First-principles data

ZnCd2MgSe4 in No. 82 by GGA-PBE -> min. optical phonon freq. at Γ (imag. as negative) 49.91 cm-1
hexagonal La2O3 in P-3m1, -1.5% biaxial strain in the (0001) plane by revPBE -> static dielectric constant 31.8; vs measured: unstrained La2O3 (hexagonal, P-3m1): static permittivity = 30
WTaCo6 in P-6m2 by GGA-PBEsol (remark: doubtful) -> formation energy from the elements -0.21 eV per atom
AlScO3 in No. 161 by GGA-PBEsol (remark: doubtful) -> average electron effective mass 2.74 m0
Hf2Ti2VN5 in C2/m, +1% biaxial strain in the (001) plane by MACE-MPA-0 (machine-learned potential) -> energy difference ΔE with respect to the unstrained lattice 3.002 meV per atom, average of the two in-plane principal stresses (tension taken as positive) 4.542 GPa
AuSn2 in Fm-3m, on the lattice of AuGa2 by SevenNet-0 (machine-learned potential) (remark: without LO-TO splitting) -> highest Γ-point phonon frequency 191 cm-1
AgCd in No. 221 by r2SCAN+rVV10 -> second-order elastic constant C44 58.19 GPa, polycrystalline Poisson's ratio ν (Hill average) 0.391
NbTaLi2O6 in No. 146, biaxial ε_∥ = +1%, (11-20) plane by GGA-PBE -> cell length c 14.10 Å, density ρ 5.792 g/cm^3, avg. NN distance r_NN 1.938 Å, shortest Ta nearest-neighbour distance 1.904 Å, largest Ta–ligand distance in the first coordination shell 2.149 Å, strain along the (11-20) plane normal -0.601 %
SnCoY in No. 62 by GGA-PBE -> net magnetic moment μ 0.00 μ_B/atom
NiAs-type MgTe in P63/mmc by r²SCAN -> static dielectric constant 18.4; vs measured: MgTe (β, wurtzite, P63mc): static permittivity = 6.1
MoReS4, two-dimensional (2D) nanosheet by r²SCAN -> average electron effective mass 1.26 m0
InLa3N in No. 221, lattice parameters set to Lu3InN values by SevenNet-l3i5 (machine-learned potential) (remark: without LO-TO splitting) -> highest Γ-point phonon frequency 313 cm-1